Relaxed structures from a DFT study of Mg on Hf's site next to Nb on Hf's site in HfO2 (P21/c)

They can include metastable forms, forms that only their symmetry keeps from distorting, and reference structures, such as a clean host or a free molecule. Many lattices were held, and may come from another functional. Learned potentials proposed many of the starting structures, and made any amorphous part.

A supercell with the defect (46 Hf, 1 Mg, 1 Nb and 96 O atoms, net moment 1 μB), relaxed in HSE06:
144
Lattice="-4.2489 10.3633 -5.2169 4.2489 10.3633 5.2169 11.0918 -5.1816 -5.2374" pbc="T T T"
Hf 7.716 5.365 -8.917
O 6.224 6.532 -7.944
O 6.629 3.872 -7.754
O 6.652 9.041 -7.73
O 8.546 1.008 -7.087
O 3.388 6.078 -7.055
O 8.567 6.037 -7.028
O 8.488 11.24 -7.049
Hf 5.099 4.936 -6.751
Hf 5.073 10.154 -6.763
Hf 2.198 7.555 -6.318
Hf 7.298 7.565 -6.312
Mg 7.269 2.533 -6.231
O 9.083 3.583 -6.061
O 8.995 -1.634 -6.02
O 3.88 3.476 -6.025
O -1.215 8.65 -5.986
O 9.016 8.642 -6.04
O 3.894 8.672 -6.012
O 10.869 1.247 -5.357
O 10.814 6.36 -5.416
O 5.736 6.462 -5.357
O 10.878 11.606 -5.382
O 10.846 -3.933 -5.347
O 5.69 1.255 -5.313
O 0.624 6.446 -5.337
O 0.627 11.619 -5.34
O 5.741 11.622 -5.345
O 6.176 3.975 -5.098
O 1.099 9.105 -5.082
O 6.226 9.102 -5.126
O 8.108 1.675 -4.491
O 8.048 6.882 -4.451
O 2.94 6.893 -4.433
O -2.183 12.066 -4.412
O 2.939 12.072 -4.435
O 8.051 12.077 -4.435
Hf 4.675 2.79 -4.172
Hf 9.765 -2.364 -4.143
Hf 9.744 2.781 -4.149
Hf -0.458 7.98 -4.132
Hf 4.654 7.989 -4.147
Hf 9.73 7.994 -4.144
Hf -0.468 13.161 -4.142
Hf 4.654 13.174 -4.145
Hf 9.782 13.16 -4.112
Hf 11.924 10.558 -3.752
Hf 11.989 0.221 -3.704
Hf 6.886 0.263 -3.748
Hf 1.782 5.391 -3.706
Hf 6.854 5.39 -3.712
Hf 11.982 5.384 -3.707
Hf 1.76 10.593 -3.699
Hf 6.879 10.582 -3.703
Hf 6.884 15.765 -3.702
O 8.584 -0.888 -3.408
O 3.475 4.304 -3.412
O 8.577 4.286 -3.425
O -1.604 9.52 -3.363
O 3.452 9.471 -3.401
O 8.573 9.464 -3.416
O 3.466 14.666 -3.407
O 8.569 14.652 -3.415
O 10.424 6.524 -2.762
O 10.378 11.612 -2.822
O 5.31 1.334 -2.721
O 10.431 1.344 -2.74
O 0.199 6.52 -2.721
O 5.308 6.514 -2.736
O 0.192 11.693 -2.734
O 5.3 11.694 -2.737
O 5.309 16.876 -2.736
O 5.778 -1.337 -2.498
O 0.679 3.837 -2.494
O 5.787 3.846 -2.498
O 10.899 3.853 -2.509
O 5.778 9.027 -2.511
O 10.921 9.044 -2.506
O 0.665 14.206 -2.503
O 5.776 14.212 -2.502
O 0.61 9.059 -2.443
O 2.504 0.859 -1.812
O 7.634 0.907 -1.85
O 2.5 6.05 -1.813
O 7.628 6.064 -1.829
O 12.738 6.074 -1.838
O 2.507 11.242 -1.822
O 7.606 11.24 -1.826
O 2.499 16.424 -1.803
Hf 4.23 -0.222 -1.534
Hf -0.813 4.929 -1.524
Hf 4.223 4.959 -1.537
Hf 9.328 4.963 -1.544
Nb -0.936 10.098 -1.5
Hf 4.223 10.147 -1.537
Hf 9.362 10.209 -1.525
Hf -0.897 15.323 -1.543
Hf 4.214 15.329 -1.533
Hf 1.341 2.347 -1.076
Hf 6.438 2.376 -1.098
Hf 11.564 2.381 -1.087
Hf 1.341 7.554 -1.07
Hf 6.462 7.564 -1.093
Hf 11.549 7.566 -1.102
Hf 1.313 12.721 -1.108
Hf 6.434 12.737 -1.09
Hf 1.324 17.928 -1.087
O 3.04 3.455 -0.804
O 8.151 3.478 -0.8
O 13.279 3.465 -0.805
O 3.04 8.652 -0.798
O 8.165 8.665 -0.804
O 3.018 13.83 -0.803
O 4.882 6.444 -0.126
O 10.001 6.444 -0.141
O 4.855 11.623 -0.123
O 0.247 3.916 0.111
O 5.346 3.927 0.109
O 10.464 3.928 0.102
O 0.24 9.103 0.105
O 5.354 9.114 0.107
O 10.483 9.109 0.099
O 0.215 14.26 0.107
O 5.326 14.292 0.111
O 0.255 19.461 0.114
O 2.075 6.903 0.799
O 7.194 6.897 0.789
O 12.322 6.893 0.764
O 2.029 12.083 0.784
O 7.167 12.085 0.791
O 2.061 17.265 0.864
Hf 3.798 7.99 1.077
Hf 8.907 8.005 1.067
Hf 3.759 13.171 1.072
Hf 6.01 5.401 1.513
Hf 6.009 10.587 1.516
O 2.605 4.306 1.802
O 2.607 9.489 1.811
O 7.713 9.48 1.815
O 2.597 14.673 1.836
O 4.446 6.513 2.479
O 4.439 11.698 2.49
O 4.916 9.022 2.723
Hf 3.348 10.143 3.695
